First-principles data

Experiment gives Cu0.75Ni0.25 (alloy, Fm-3m) a band gap of 0 eV (metallic, no gap). According to AM05, NiCu3 (space group Cmmm) has a calculated E_gap of 0.00 eV.
According to TPSS, TaPt2 (space group I4/mmm) has a calculated E_gap of 0.00 eV.